Relaxed structures from a DFT study of Zn on Ta's site at the 1/2⟨111⟩ edge dislocation in Ta (Im-3m)

They can include metastable forms and reference structures, such as a clean host or a free molecule. Learned potentials proposed many of the starting structures, and made any amorphous part.

The defect in the dipole's cell (Ta413Zn), relaxed in PBEsol with the first 232 atoms held:
414
Lattice="32.7401 0 0 0.522 27.8847 -2.6796 0 0 8.0389" pbc="T T T"
Ta 11.855 17.828 -1.352
Ta 14.636 17.769 -1.359
Ta 6.124 22.392 -1.351
Ta 14.77 22.425 -1.352
Ta 9.01 22.459 -1.354
Ta 11.891 22.471 -1.352
Ta 20.839 26.683 -1.354
Ta 3.021 26.77 -1.357
Ta 6.016 26.922 -1.368
Ta 8.977 27.024 -1.365
Ta 6.289 17.736 -1.341
Ta 9.064 17.816 -1.35
Ta 17.841 26.846 -1.341
Ta 11.919 27.045 -1.347
Ta 14.866 26.98 -1.337
Ta 6.184 5.792 -0.051
Ta 9.29 5.956 -0.074
Ta 5.526 10.532 -0.064
Ta 8.22 10.731 -0.057
Ta 27.271 0.84 -0.009
Ta 24.329 0.877 -0.025
Ta 30.217 0.892 0.003
Ta 0.45 1.016 0.001
Ta 21.366 0.99 -0.026
Ta 18.372 1.148 -0.014
Ta 3.452 1.175 -0.011
Ta 6.456 1.334 -0.024
Ta 15.372 1.312 -0.002
Ta 9.433 1.44 -0.022
Ta 12.394 1.43 0
Ta 24.4 5.441 -0.013
Ta 27.278 5.415 -0.011
Ta 30.16 5.448 -0.01
Ta 0.31 5.53 -0.017
Ta 21.514 5.519 -0.007
Ta 3.221 5.647 -0.031
Ta 18.609 5.633 0.006
Ta 15.654 5.775 0.022
Ta 16.301 10.52 0.037
Ta 13.612 10.721 0.035
Ta 10.917 10.816 -0.008
Ta 8.166 15.443 -0.017
Ta 13.68 15.44 -0.005
Ta 10.923 15.487 -0.01
Ta 8.097 20.133 -0.005
Ta 13.757 20.134 -0.019
Ta 10.927 20.164 -0.012
Ta 5.075 24.625 -0.025
Ta 16.786 24.638 0.001
Ta 8.014 24.724 -0.022
Ta 13.852 24.733 -0.004
Ta 10.933 24.766 -0.014
Ta 12.561 5.95 0.053
Ta 7.46 8.271 1.176
Ta 10.058 8.4 1.231
Ta 26.304 3.124 1.326
Ta 29.222 3.143 1.336
Ta 23.382 3.18 1.318
Ta 32.152 3.226 1.341
Ta 20.44 3.291 1.316
Ta 2.375 3.358 1.334
Ta 17.459 3.445 1.331
Ta 5.379 3.523 1.317
Ta 14.437 3.62 1.349
Ta 8.407 3.675 1.308
Ta 11.422 3.705 1.332
Ta 2.052 7.918 1.29
Ta 4.8 8.064 1.252
Ta 7.261 13.045 1.297
Ta 10 13.134 1.318
Ta 15.557 17.735 1.316
Ta 7.211 17.77 1.335
Ta 9.994 17.827 1.328
Ta 12.784 17.816 1.326
Ta 7.087 22.419 1.327
Ta 15.732 22.398 1.326
Ta 9.971 22.469 1.326
Ta 12.85 22.462 1.329
Ta 1.018 26.662 1.331
Ta 4.022 26.824 1.318
Ta 18.84 26.792 1.334
Ta 15.854 26.941 1.343
Ta 7.006 26.964 1.311
Ta 9.959 27.041 1.319
Ta 12.899 27.032 1.338
Ta 17.931 8 1.388
Ta 15.235 8.176 1.435
Ta 15.479 12.982 1.357
Ta 12.756 13.113 1.352
Ta 12.629 8.385 1.503
Ta 4.202 5.692 2.644
Ta 7.202 5.856 2.614
Ta 10.363 5.958 2.646
Ta 6.424 10.602 2.617
Ta 9.121 10.777 2.63
Ta 28.251 0.848 2.677
Ta 22.357 0.944 2.652
Ta 25.311 0.855 2.658
Ta 31.204 0.927 2.684
Ta 1.449 1.067 2.677
Ta 19.371 1.094 2.661
Ta 4.454 1.229 2.664
Ta 16.371 1.258 2.674
Ta 7.45 1.376 2.654
Ta 13.385 1.398 2.68
Ta 10.42 1.453 2.664
Ta 25.359 5.426 2.667
Ta 28.238 5.42 2.67
Ta 22.477 5.488 2.669
Ta 31.122 5.47 2.668
Ta 1.277 5.566 2.659
Ta 19.581 5.592 2.681
Ta 16.645 5.724 2.694
Ta 13.601 5.907 2.734
Ta 17.199 10.456 2.713
Ta 14.51 10.66 2.716
Ta 11.815 10.803 2.696
Ta 6.336 15.366 2.664
Ta 14.595 15.405 2.675
Ta 9.084 15.467 2.664
Ta 11.843 15.481 2.672
Ta 6.216 20.083 2.682
Ta 9.04 20.15 2.671
Ta 14.699 20.112 2.657
Ta 11.871 20.161 2.666
Ta 3.096 24.533 2.661
Ta 17.771 24.595 2.679
Ta 6.058 24.664 2.655
Ta 8.988 24.746 2.66
Ta 14.828 24.707 2.678
Ta 11.906 24.763 2.67
Ta 8.321 8.349 3.827
Ta 5.696 8.124 3.917
Ta 27.276 3.122 4.009
Ta 21.424 3.248 3.995
Ta 24.357 3.154 4
Ta 30.196 3.165 4.017
Ta 0.395 3.265 4.02
Ta 3.371 3.411 4.008
Ta 18.457 3.39 4.005
Ta 6.389 3.582 3.99
Ta 15.448 3.561 4.022
Ta 9.412 3.696 3.997
Ta 12.428 3.689 4.02
Ta 2.975 7.963 3.957
Ta 10.906 8.393 4.021
Ta 5.456 12.93 3.983
Ta 16.379 12.921 4.033
Ta 8.17 13.087 3.979
Ta 10.92 13.139 4.009
Ta 13.668 13.081 4.038
Ta 8.136 17.797 4.011
Ta 10.925 17.831 4.008
Ta 13.711 17.797 4.004
Ta 5.159 22.36 4.012
Ta 8.049 22.442 4.005
Ta 13.809 22.446 4.009
Ta 16.695 22.367 4.003
Ta 10.931 22.473 4.006
Ta 2.019 26.716 4.007
Ta 19.839 26.737 4.01
Ta 5.021 26.875 3.994
Ta 16.845 26.896 4.022
Ta 7.993 26.998 3.992
Ta 10.939 27.048 4.005
Ta 13.882 27.01 4.021
Ta 18.849 7.953 4.055
Ta 16.126 8.109 4.093
Ta 13.497 8.335 4.184
Ta 26.291 0.843 5.343
Ta 23.344 0.906 5.332
Ta 20.37 1.039 5.337
Ta 17.372 1.202 5.349
Ta 5.456 1.284 5.339
Ta 8.444 1.413 5.335
Ta 26.318 5.417 5.347
Ta 29.198 5.43 5.35
Ta 23.439 5.462 5.347
Ta 32.085 5.498 5.346
Ta 2.246 5.605 5.333
Ta 5.189 5.74 5.317
Ta 8.249 5.922 5.276
Ta 4.627 10.466 5.299
Ta 7.32 10.672 5.3
Ta 10.018 10.806 5.327
Ta 7.25 15.409 5.342
Ta 10.004 15.482 5.346
Ta 12.814 20.15 5.343
Ta 15.638 20.085 5.333
Ta 9.983 20.16 5.349
Ta 4.088 24.581 5.337
Ta 7.038 24.697 5.336
Ta 9.961 24.76 5.342
Ta 29.233 0.866 5.36
Ta 32.195 0.968 5.363
Ta 2.45 1.121 5.352
Ta 11.407 1.449 5.353
Ta 14.378 1.357 5.36
Ta 20.549 5.554 5.356
Ta 17.63 5.677 5.368
Ta 14.644 5.837 5.394
Ta 11.507 5.959 5.377
Ta 15.404 10.589 5.397
Ta 12.712 10.77 5.39
Ta 15.508 15.362 5.352
Ta 12.762 15.465 5.354
Ta 7.156 20.11 5.358
Ta 18.76 24.547 5.355
Ta 15.805 24.675 5.359
Ta 12.879 24.753 5.352
Ta 9.189 8.391 6.52
Ta 3.892 8.011 6.624
Ta 6.586 8.191 6.572
Ta 25.331 3.135 6.682
Ta 28.249 3.129 6.692
Ta 22.405 3.211 6.675
Ta 31.172 3.193 6.699
Ta 1.382 3.31 6.697
Ta 19.451 3.338 6.679
Ta 4.373 3.466 6.682
Ta 16.456 3.501 6.696
Ta 7.401 3.637 6.664
Ta 10.419 3.708 6.684
Ta 13.432 3.663 6.708
Ta 19.771 7.909 6.722
Ta 6.357 12.991 6.659
Ta 14.575 13.037 6.719
Ta 9.083 13.117 6.666
Ta 11.839 13.132 6.7
Ta 17.023 8.051 6.76
Ta 14.357 8.252 6.83
Ta 11.758 8.401 6.805
Ta 25.503 17.111 -1.425
Ta 22.822 17.298 -1.416
Ta 20.116 17.489 -1.392
Ta 17.392 17.65 -1.374
Ta 26.715 21.906 -1.383
Ta 23.566 22.049 -1.4
Ta 20.579 22.206 -1.376
Ta 17.661 22.331 -1.361
Ta 26.804 26.433 -1.358
Ta 23.837 26.526 -1.365
Ta 28.184 17.083 -1.329
Ta 30.874 17.233 -1.31
Ta 0.83 17.427 -1.296
Ta 3.54 17.599 -1.322
Ta 29.975 21.981 -1.276
Ta 33.02 22.151 -1.319
Ta 3.222 22.284 -1.337
Ta 29.764 26.476 -1.338
Ta 32.755 26.608 -1.342
Ta 24.724 19.544 -0.203
Ta 22.089 19.776 -0.101
Ta 19.363 19.93 -0.062
Ta 24.495 10.091 -0.011
Ta 27.282 10.058 -0.012
Ta 30.07 10.094 -0.013
Ta 21.732 10.196 0.003
Ta 32.834 10.201 -0.028
Ta 2.825 10.347 -0.047
Ta 19 10.339 0.02
Ta 27.287 14.745 -0.013
Ta 24.558 14.819 -0.042
Ta 30.015 14.818 0.018
Ta 21.838 14.969 -0.041
Ta 32.737 14.968 0.016
Ta 2.703 15.148 0.003
Ta 19.133 15.146 -0.027
Ta 5.424 15.317 -0.012
Ta 16.418 15.313 -0.011
Ta 27.295 19.475 -0.016
Ta 2.486 19.924 0.04
Ta 5.276 20.05 0.007
Ta 16.576 20.052 -0.03
Ta 25.786 24.193 -0.025
Ta 28.797 24.187 0.002
Ta 22.766 24.323 -0.028
Ta 31.822 24.31 0.007
Ta 2.1 24.48 -0.012
Ta 19.754 24.495 -0.01
Ta 32.498 19.77 0.08
Ta 29.864 19.538 0.182
Ta 26.336 7.725 1.33
Ta 29.169 7.74 1.323
Ta 23.509 7.776 1.338
Ta 31.994 7.807 1.314
Ta 26.37 12.412 1.329
Ta 29.127 12.409 1.324
Ta 23.61 12.482 1.313
Ta 31.87 12.53 1.335
Ta 20.888 12.633 1.329
Ta 1.849 12.69 1.32
Ta 18.182 12.799 1.344
Ta 4.554 12.868 1.309
Ta 26.392 17.083 1.301
Ta 23.706 17.236 1.287
Ta 21.013 17.429 1.274
Ta 18.305 17.6 1.299
Ta 24.605 21.987 1.256
Ta 21.568 22.161 1.299
Ta 4.192 22.323 1.337
Ta 18.63 22.293 1.314
Ta 27.789 26.431 1.333
Ta 24.829 26.486 1.315
Ta 30.758 26.513 1.342
Ta 21.841 26.627 1.321
Ta 20.7 7.87 1.352
Ta 29.073 17.108 1.398
Ta 31.758 17.295 1.395
Ta 1.728 17.487 1.371
Ta 4.453 17.65 1.35
Ta 27.858 21.904 1.359
Ta 31.017 22.04 1.381
Ta 1.27 22.196 1.354
Ta 25.572 19.526 2.464
Ta 1.01 10.245 2.647
Ta 3.727 10.405 2.625
Ta 22.748 14.917 2.64
Ta 20.032 15.085 2.646
Ta 22.976 19.703 2.563
Ta 20.28 19.887 2.603
Ta 17.508 20.016 2.643
Ta 23.776 24.266 2.648
Ta 25.421 10.071 2.668
Ta 28.212 10.059 2.67
Ta 30.995 10.125 2.663
Ta 22.648 10.155 2.679
Ta 19.905 10.287 2.693
Ta 28.208 14.726 2.668
Ta 25.458 14.78 2.651
Ta 30.928 14.857 2.702
Ta 0.904 15.026 2.689
Ta 3.609 15.207 2.678
Ta 17.323 15.26 2.664
Ta 0.656 19.83 2.744
Ta 3.411 19.97 2.705
Ta 26.791 24.169 2.662
Ta 29.802 24.208 2.69
Ta 20.754 24.44 2.664
Ta 32.833 24.37 2.68
Ta 28.134 19.426 2.807
Ta 30.718 19.625 2.823
Ta 24.597 17.175 3.949
Ta 27.281 7.722 4.007
Ta 0.189 7.843 3.989
Ta 21.633 7.835 4.024
Ta 24.45 7.754 4.015
Ta 30.112 7.758 4
Ta 27.283 12.395 4.006
Ta 24.532 12.456 3.999
Ta 30.034 12.457 4.014
Ta 21.794 12.58 4.003
Ta 32.775 12.583 4.01
Ta 2.751 12.748 3.996
Ta 19.082 12.742 4.019
Zn 27.288 16.969 4.005
Ta 21.906 17.366 3.954
Ta 2.633 17.544 4.044
Ta 19.211 17.546 3.973
Ta 5.367 17.695 4.024
Ta 16.479 17.695 3.991
Ta 25.658 21.918 3.957
Ta 22.556 22.111 3.973
Ta 32.029 22.102 4.046
Ta 2.249 22.242 4.028
Ta 19.601 22.251 3.988
Ta 28.775 26.444 4.02
Ta 25.818 26.45 3.995
Ta 22.842 26.572 3.997
Ta 31.753 26.556 4.021
Ta 29.979 17.173 4.066
Ta 32.676 17.363 4.064
Ta 28.921 21.915 4.058
Ta 26.454 19.427 5.203
Ta 23.869 19.631 5.197
Ta 26.353 10.058 5.345
Ta 29.144 10.073 5.346
Ta 31.918 10.159 5.335
Ta 1.92 10.295 5.319
Ta 26.364 14.726 5.346
Ta 23.646 14.858 5.313
Ta 20.931 15.026 5.325
Ta 18.229 15.205 5.337
Ta 21.191 19.836 5.274
Ta 18.439 19.975 5.311
Ta 24.784 24.216 5.327
Ta 21.757 24.385 5.338
Ta 23.571 10.122 5.351
Ta 20.816 10.238 5.366
Ta 18.098 10.396 5.387
Ta 29.113 14.779 5.362
Ta 31.826 14.916 5.374
Ta 1.803 15.086 5.368
Ta 4.516 15.264 5.352
Ta 1.568 19.882 5.414
Ta 4.343 20.013 5.373
Ta 27.793 24.167 5.354
Ta 30.811 24.255 5.37
Ta 1.098 24.425 5.354
Ta 31.611 19.697 5.456
Ta 29.015 19.525 5.55
Ta 25.392 7.738 6.692
Ta 28.225 7.727 6.684
Ta 22.568 7.802 6.7
Ta 31.053 7.781 6.677
Ta 1.123 7.878 6.661
Ta 25.439 12.408 6.689
Ta 28.197 12.412 6.683
Ta 22.698 12.528 6.678
Ta 30.958 12.483 6.701
Ta 0.943 12.637 6.684
Ta 19.983 12.685 6.693
Ta 3.653 12.806 6.671
Ta 17.28 12.859 6.707

The defect in the dipole's cell (Ta413Zn), relaxed in PBEsol with the first 232 atoms held:
414
Lattice="32.7401 0 0 0.522 27.8847 -2.6796 0 0 8.0389" pbc="T T T"
Ta 25.494 17.116 -1.394
Ta 26.711 21.93 -1.378
Ta 26.803 26.438 -1.357
Ta 23.833 26.528 -1.364
Ta 3.021 26.77 -1.357
Ta 28.187 17.083 -1.33
Ta 30.885 17.22 -1.304
Ta 0.838 17.426 -1.303
Ta 29.965 21.97 -1.281
Ta 33.022 22.151 -1.322
Ta 29.767 26.477 -1.339
Ta 32.755 26.607 -1.344
Ta 24.707 19.549 -0.19
Ta 6.184 5.792 -0.051
Ta 9.29 5.956 -0.074
Ta 5.526 10.532 -0.064
Ta 27.271 0.84 -0.009
Ta 24.329 0.877 -0.025
Ta 30.217 0.892 0.003
Ta 0.45 1.016 0.001
Ta 21.366 0.99 -0.026
Ta 3.452 1.175 -0.011
Ta 24.4 5.441 -0.013
Ta 27.278 5.415 -0.011
Ta 30.16 5.448 -0.01
Ta 0.31 5.53 -0.017
Ta 21.514 5.519 -0.007
Ta 3.221 5.647 -0.031
Ta 18.609 5.633 0.006
Ta 15.654 5.775 0.022
Ta 24.496 10.09 -0.008
Ta 27.282 10.057 -0.012
Ta 30.071 10.093 -0.016
Ta 21.73 10.191 0.004
Ta 32.836 10.195 -0.029
Ta 2.827 10.346 -0.049
Ta 18.999 10.337 0.022
Ta 27.287 14.749 -0.013
Ta 24.538 14.805 -0.042
Ta 30.036 14.803 0.017
Ta 32.749 14.962 0.012
Ta 27.296 19.495 -0.019
Ta 25.784 24.198 -0.024
Ta 28.8 24.193 -0.001
Ta 31.823 24.31 0.005
Ta 2.1 24.481 -0.013
Ta 12.561 5.95 0.053
Ta 32.509 19.768 0.077
Ta 29.882 19.544 0.167
Ta 7.46 8.271 1.176
Ta 10.058 8.4 1.231
Ta 26.304 3.124 1.326
Ta 29.222 3.143 1.336
Ta 23.382 3.18 1.318
Ta 32.152 3.226 1.341
Ta 20.44 3.291 1.316
Ta 2.375 3.358 1.334
Ta 17.459 3.445 1.331
Ta 5.379 3.523 1.317
Ta 14.437 3.62 1.349
Ta 8.407 3.675 1.308
Ta 11.422 3.705 1.332
Ta 26.337 7.727 1.329
Ta 29.168 7.74 1.324
Ta 23.509 7.775 1.338
Ta 31.992 7.807 1.313
Ta 2.052 7.918 1.29
Ta 4.8 8.064 1.252
Ta 26.363 12.407 1.323
Ta 29.122 12.422 1.332
Ta 23.611 12.481 1.321
Ta 31.87 12.525 1.331
Ta 1.853 12.686 1.319
Ta 26.391 17.084 1.301
Ta 24.613 21.978 1.26
Ta 27.791 26.436 1.332
Ta 24.826 26.488 1.315
Ta 30.761 26.514 1.341
Ta 1.018 26.662 1.331
Ta 20.7 7.869 1.353
Ta 17.931 8 1.388
Ta 15.235 8.176 1.435
Ta 29.084 17.113 1.366
Ta 31.781 17.29 1.379
Ta 1.737 17.488 1.371
Ta 27.856 21.93 1.352
Ta 31.011 22.037 1.38
Ta 1.268 22.199 1.351
Ta 12.629 8.385 1.503
Ta 25.575 19.501 2.494
Ta 4.202 5.692 2.644
Ta 7.202 5.856 2.614
Ta 10.363 5.958 2.646
Ta 1.011 10.242 2.645
Ta 3.728 10.404 2.624
Ta 6.424 10.602 2.617
Ta 25.45 14.774 2.645
Ta 23.775 24.265 2.647
Ta 28.251 0.848 2.677
Ta 22.357 0.944 2.652
Ta 25.311 0.855 2.658
Ta 31.204 0.927 2.684
Ta 1.449 1.067 2.677
Ta 4.454 1.229 2.664
Ta 25.359 5.426 2.667
Ta 28.238 5.42 2.67
Ta 22.477 5.488 2.669
Ta 31.122 5.47 2.668
Ta 1.277 5.566 2.659
Ta 19.581 5.592 2.681
Ta 16.645 5.724 2.694
Ta 13.601 5.907 2.734
Ta 25.423 10.071 2.669
Ta 28.213 10.061 2.667
Ta 30.996 10.12 2.661
Ta 22.649 10.151 2.679
Ta 19.905 10.285 2.695
Ta 28.207 14.755 2.678
Ta 30.944 14.846 2.698
Ta 0.909 15.026 2.688
Ta 0.666 19.828 2.743
Ta 26.79 24.183 2.664
Ta 29.805 24.215 2.688
Ta 32.833 24.369 2.678
Ta 28.145 19.488 2.77
Ta 30.743 19.623 2.818
Ta 8.321 8.349 3.827
Ta 5.696 8.124 3.917
Ta 25.653 21.937 3.944
Ta 27.276 3.122 4.009
Ta 21.424 3.248 3.995
Ta 24.357 3.154 4
Ta 30.196 3.165 4.017
Ta 0.395 3.265 4.02
Ta 3.371 3.411 4.008
Ta 18.457 3.39 4.005
Ta 6.389 3.582 3.99
Ta 15.448 3.561 4.022
Ta 9.412 3.696 3.997
Ta 12.428 3.689 4.02
Ta 27.281 7.724 4.008
Ta 0.189 7.84 3.988
Ta 21.633 7.833 4.026
Ta 24.45 7.754 4.015
Ta 30.111 7.757 4.001
Ta 2.975 7.963 3.957
Ta 10.906 8.393 4.021
Ta 24.526 12.447 4
Ta 27.283 12.402 4.006
Ta 30.04 12.447 4.013
Ta 21.789 12.573 4.006
Ta 32.78 12.575 4.008
Ta 2.755 12.745 3.994
Ta 27.288 17.072 4.005
Ta 24.593 17.164 3.961
Ta 32.027 22.1 4.046
Ta 28.777 26.449 4.018
Ta 25.816 26.456 3.996
Ta 22.84 26.574 3.997
Ta 31.755 26.557 4.019
Ta 2.019 26.716 4.007
Ta 18.849 7.953 4.055
Ta 16.126 8.109 4.093
Ta 29.986 17.161 4.052
Ta 32.679 17.36 4.059
Ta 28.924 21.933 4.071
Ta 13.497 8.335 4.184
Ta 26.445 19.487 5.234
Ta 26.291 0.843 5.343
Ta 23.344 0.906 5.332
Ta 20.37 1.039 5.337
Ta 26.318 5.417 5.347
Ta 29.198 5.43 5.35
Ta 23.439 5.462 5.347
Ta 32.085 5.498 5.346
Ta 2.246 5.605 5.333
Ta 5.189 5.74 5.317
Ta 8.249 5.922 5.276
Ta 26.352 10.06 5.348
Ta 29.143 10.073 5.346
Ta 31.918 10.155 5.336
Ta 1.921 10.292 5.318
Ta 4.627 10.466 5.299
Ta 23.631 14.848 5.316
Ta 26.367 14.756 5.335
Ta 24.78 24.224 5.327
Ta 29.233 0.866 5.36
Ta 32.195 0.968 5.363
Ta 2.45 1.121 5.352
Ta 20.549 5.554 5.356
Ta 17.63 5.677 5.368
Ta 14.644 5.837 5.394
Ta 11.507 5.959 5.377
Ta 23.571 10.117 5.355
Ta 20.815 10.236 5.369
Ta 29.124 14.773 5.369
Ta 31.848 14.901 5.376
Ta 1.809 15.088 5.364
Ta 27.793 24.181 5.35
Ta 30.811 24.254 5.37
Ta 1.099 24.425 5.352
Ta 29.014 19.499 5.517
Ta 31.619 19.701 5.46
Ta 9.189 8.391 6.52
Ta 3.892 8.011 6.624
Ta 6.586 8.191 6.572
Ta 25.331 3.135 6.682
Ta 28.249 3.129 6.692
Ta 22.405 3.211 6.675
Ta 31.172 3.193 6.699
Ta 1.382 3.31 6.697
Ta 19.451 3.338 6.679
Ta 4.373 3.466 6.682
Ta 16.456 3.501 6.696
Ta 7.401 3.637 6.664
Ta 10.419 3.708 6.684
Ta 13.432 3.663 6.708
Ta 25.393 7.737 6.691
Ta 28.225 7.728 6.686
Ta 22.569 7.802 6.701
Ta 31.052 7.78 6.677
Ta 1.123 7.877 6.66
Ta 19.771 7.909 6.722
Ta 25.444 12.422 6.681
Ta 28.203 12.407 6.689
Ta 22.698 12.524 6.682
Ta 30.956 12.482 6.692
Ta 0.948 12.629 6.683
Ta 3.656 12.804 6.67
Ta 17.023 8.051 6.76
Ta 14.357 8.252 6.83
Ta 11.758 8.401 6.805
Ta 22.801 17.295 -1.402
Ta 20.103 17.49 -1.393
Ta 17.377 17.656 -1.379
Ta 14.638 17.771 -1.357
Ta 23.568 22.046 -1.4
Ta 20.571 22.208 -1.374
Ta 17.649 22.324 -1.365
Ta 9.021 22.452 -1.35
Ta 20.838 26.681 -1.353
Ta 6.017 26.921 -1.369
Ta 8.98 27.017 -1.368
Ta 3.546 17.599 -1.321
Ta 6.292 17.736 -1.337
Ta 9.074 17.817 -1.346
Ta 11.858 17.824 -1.349
Ta 3.226 22.285 -1.336
Ta 6.13 22.391 -1.346
Ta 14.77 22.425 -1.348
Ta 11.893 22.473 -1.346
Ta 17.84 26.844 -1.341
Ta 11.921 27.043 -1.35
Ta 14.866 26.977 -1.335
Ta 8.22 10.731 -0.056
Ta 22.077 19.774 -0.1
Ta 19.353 19.931 -0.06
Ta 18.371 1.146 -0.013
Ta 6.458 1.332 -0.025
Ta 15.371 1.31 -0.002
Ta 9.434 1.438 -0.023
Ta 12.394 1.43 0
Ta 16.301 10.521 0.037
Ta 13.612 10.722 0.034
Ta 10.917 10.819 -0.007
Ta 21.823 14.966 -0.038
Ta 2.711 15.147 0.002
Ta 19.124 15.148 -0.027
Ta 5.426 15.318 -0.01
Ta 16.417 15.311 -0.006
Ta 8.166 15.446 -0.018
Ta 10.923 15.484 -0.005
Ta 13.674 15.452 -0.009
Ta 2.492 19.928 0.039
Ta 5.285 20.05 0.011
Ta 8.11 20.13 -0.009
Ta 13.755 20.134 -0.008
Ta 16.569 20.051 -0.048
Ta 10.927 20.16 -0.012
Ta 22.761 24.322 -0.027
Ta 19.753 24.493 -0.008
Ta 5.078 24.624 -0.024
Ta 16.79 24.641 0.009
Ta 8.018 24.719 -0.023
Ta 13.845 24.72 -0.01
Ta 10.935 24.764 -0.011
Ta 20.883 12.626 1.331
Ta 18.177 12.801 1.345
Ta 4.557 12.867 1.307
Ta 7.264 13.047 1.299
Ta 10.001 13.136 1.317
Ta 23.694 17.224 1.279
Ta 21.003 17.43 1.281
Ta 18.294 17.602 1.298
Ta 15.543 17.747 1.316
Ta 7.218 17.771 1.338
Ta 10.01 17.837 1.33
Ta 12.785 17.823 1.326
Ta 21.561 22.159 1.301
Ta 4.196 22.323 1.337
Ta 18.619 22.291 1.313
Ta 7.096 22.416 1.33
Ta 15.714 22.388 1.329
Ta 9.988 22.457 1.325
Ta 12.85 22.452 1.329
Ta 21.839 26.625 1.322
Ta 4.024 26.823 1.319
Ta 18.837 26.789 1.334
Ta 15.85 26.94 1.346
Ta 7.01 26.961 1.312
Ta 9.962 27.037 1.317
Ta 12.899 27.024 1.338
Ta 15.477 12.985 1.358
Ta 12.756 13.122 1.35
Ta 4.457 17.65 1.352
Ta 9.122 10.778 2.63
Ta 22.726 14.903 2.638
Ta 20.025 15.089 2.648
Ta 22.969 19.709 2.558
Ta 20.268 19.885 2.604
Ta 17.493 20.014 2.648
Ta 19.372 1.094 2.662
Ta 16.371 1.257 2.674
Ta 7.45 1.376 2.653
Ta 13.385 1.397 2.68
Ta 10.42 1.451 2.665
Ta 17.199 10.456 2.713
Ta 14.509 10.662 2.715
Ta 11.815 10.804 2.696
Ta 3.615 15.207 2.677
Ta 17.321 15.263 2.666
Ta 6.338 15.367 2.667
Ta 14.595 15.403 2.669
Ta 9.082 15.464 2.659
Ta 11.849 15.494 2.678
Ta 3.417 19.971 2.707
Ta 6.221 20.082 2.684
Ta 9.043 20.146 2.689
Ta 14.697 20.108 2.658
Ta 11.872 20.159 2.653
Ta 20.75 24.439 2.665
Ta 3.099 24.532 2.663
Ta 17.767 24.589 2.682
Ta 6.061 24.662 2.655
Ta 8.984 24.748 2.653
Ta 11.913 24.748 2.676
Ta 14.826 24.707 2.675
Ta 19.078 12.74 4.02
Ta 5.457 12.931 3.983
Ta 16.377 12.926 4.034
Ta 8.171 13.086 3.981
Ta 10.919 13.142 4.009
Ta 13.666 13.086 4.039
Ta 21.903 17.364 3.958
Ta 2.639 17.546 4.045
Ta 19.204 17.548 3.97
Ta 5.376 17.695 4.025
Ta 16.466 17.698 3.988
Ta 8.15 17.801 4.017
Ta 10.924 17.833 4.008
Ta 13.707 17.794 4.002
Ta 22.555 22.11 3.972
Ta 2.251 22.243 4.027
Ta 19.593 22.251 3.987
Ta 5.168 22.36 4.013
Ta 8.063 22.433 4.011
Ta 16.683 22.36 4.001
Ta 10.935 22.469 4.006
Ta 13.81 22.451 4.005
Ta 19.839 26.735 4.011
Ta 5.022 26.874 3.995
Ta 16.843 26.891 4.026
Ta 7.995 26.996 3.994
Ta 10.939 27.043 4.005
Ta 13.88 27.009 4.024
Ta 23.845 19.631 5.202
Ta 5.457 1.284 5.338
Ta 8.445 1.411 5.334
Ta 7.321 10.673 5.3
Ta 10.02 10.808 5.327
Ta 20.924 15.028 5.326
Ta 18.221 15.208 5.338
Ta 7.254 15.412 5.343
Ta 15.501 15.371 5.349
Ta 10.012 15.491 5.349
Ta 21.179 19.834 5.272
Ta 18.433 19.974 5.312
Zn 12.809 20.145 5.341
Ta 15.637 20.084 5.326
Ta 21.753 24.383 5.339
Ta 4.092 24.58 5.338
Ta 7.045 24.693 5.336
Ta 9.973 24.744 5.343
Ta 17.373 1.203 5.35
Ta 11.407 1.448 5.354
Ta 14.378 1.356 5.359
Ta 18.097 10.395 5.388
Ta 15.403 10.591 5.397
Ta 12.712 10.771 5.389
Ta 4.52 15.264 5.352
Ta 12.763 15.471 5.354
Ta 1.576 19.88 5.411
Ta 4.349 20.014 5.377
Ta 7.155 20.108 5.359
Ta 9.98 20.158 5.357
Ta 18.753 24.543 5.356
Ta 12.879 24.74 5.352
Ta 15.793 24.662 5.359
Ta 19.98 12.683 6.694
Ta 17.278 12.857 6.707
Ta 6.358 12.992 6.659
Ta 14.576 13.041 6.717
Ta 9.084 13.121 6.665
Ta 11.84 13.137 6.697
